{"formula": "LaNi2 (111)/indium antimonide (111)A", "xc": "r2SCAN+rVV10", "remark": "this method failed a lab check: work of separation", "W_sep [J/m²]": 2.18}
{"formula": "R-3m Ba3As2O8(0001) on P63mc ZnO(11-20)", "xc": "r2SCAN+rVV10", "W_sep [J/m²]": 0.770, "minimum distance across the interface d_min [Å]": 2.04, "dipole potential step across the interface [eV]": -1.90}
{"formula": "dimolybdenum carbide (101)/platinum silicide (100)", "xc": "r2SCAN+rVV10", "W_sep [J/m²]": 4.00, "minimum distance across the interface d_min [Å]": 1.99, "work function of the film minus that of the substrate [eV]": -1.05}
{"formula": "gold (111)/lithium niobite (0001)", "xc": "r2SCAN+rVV10", "remark": "this method failed a lab check: work of separation", "W_sep [J/m²]": 1.15}
{"formula": "cobalt aluminide (100)/Ta3B2 (100)", "xc": "r2SCAN+rVV10", "W_sep [J/m²]": 6.88, "minimum distance across the interface d_min [Å]": 1.99, "work function of the film minus that of the substrate [eV]": 0.662}
{"formula": "zinc (0001)/chromium monoboride (111)", "xc": "r2SCAN+rVV10", "W_sep [J/m²]": 2.28, "minimum distance across the interface d_min [Å]": 2.15, "work function of the film minus that of the substrate [eV]": -0.864}
{"formula": "hafnium trisulfide (001)/lutetium niobate (010)", "xc": "r2SCAN+rVV10", "W_sep [J/m²]": 0.345, "minimum distance across the interface d_min [Å]": 3.09, "dipole potential step across the interface [eV]": -0.322}
{"formula": "Pnma GeS(100) on R-3m Sb2Te2Se(0001)", "xc": "r2SCAN+rVV10", "W_sep [J/m²]": 0.348, "minimum distance across the interface d_min [Å]": 3.61, "dipole potential step across the interface [eV]": 0.0476}
{"formula": "potassium (110) on W-terminated tungsten carbide (0001)", "xc": "r2SCAN+rVV10", "W_sep [J/m²]": 1.23, "W_adh (upper limit 2 × metal surface energy) [J/m²]": 0.265, "Young contact angle θY [deg]": 0, "interfacial distance [Å]": 3.18}
{"formula": "K3OI (100)/silicon (100)", "xc": "r2SCAN+rVV10", "W_sep [J/m²]": 2.54, "minimum distance across the interface d_min [Å]": 1.67, "dipole potential step across the interface [eV]": -3.52}
{"formula": "magnesium sulfide (100)/magnesium cyanamide (01-12)", "xc": "r2SCAN+rVV10", "W_sep [J/m²]": 0.406, "minimum distance across the interface d_min [Å]": 2.29, "dipole potential step across the interface [eV]": 0.295}
{"formula": "magnesium germanium nitride (100)/yttrium nitride (100)", "xc": "r2SCAN+rVV10", "W_sep [J/m²]": 1.40, "minimum distance across the interface d_min [Å]": 1.98, "dipole potential step across the interface [eV]": 1.21}
{"formula": "molybdenum disilicide (101)/lanthanum hafnate (110), coincidence cell 2", "xc": "r2SCAN+rVV10", "remark": "this method failed a lab check: work of separation", "W_sep [J/m²]": 0.940}
{"formula": "indium (101)/V2GaC (10-10), coincidence cell 3", "xc": "r2SCAN+rVV10", "W_sep [J/m²]": 1.57, "minimum distance across the interface d_min [Å]": 2.41, "work function of the film minus that of the substrate [eV]": -0.387}
{"formula": "TiAlN2 (110) [rock salt (100)]/ditungsten boride (211), coincidence cell 2", "xc": "r2SCAN+rVV10", "W_sep [J/m²]": 2.43, "minimum distance across the interface d_min [Å]": 2.18, "work function of the film minus that of the substrate [eV]": -2.54}
{"formula": "molybdenum phosphide (10-11)/lithium tantalate (11-20)", "xc": "r2SCAN+rVV10", "remark": "this method failed a lab check: work of separation", "W_sep [J/m²]": 1.51}